Task: estimate the TASK result for Sr2CaMg3 (space group P4/mmm).
Answer: density of states within about 0.2 eV of the Fermi energy 0.782 states/eV per atom

Task: estimate the GGA-PBEsol result for RaCa2As2 (space group P-3m1).
Answer: Hill-averaged shear modulus GH 21.19 GPa, isotropic Young's modulus in the Voigt–Reuss–Hill (VRH) scheme 53.58 GPa, c11 64.36 GPa, c12 29.58 GPa and c13 25.43 GPa